Calculated properties

BaBi2F12 [P-1] by r2SCAN+rVV10 => Bi NQCC (absolute value) 72.8 MHz, highest ν_NQR(Bi) 11.5 MHz
NiPtGeO6 [P-31c] by r2SCAN+U => Ge NQCC (absolute value) 15.0 MHz, highest ν_NQR(Ge) 2.51 MHz, oxygen electric field gradient (Vzz) -6.96 ×10²¹ V/m², quadrupole asymmetry parameter for oxygen 0.98, O NQCC (absolute value) 4.31 MHz, highest ν_NQR(O) 1.14 MHz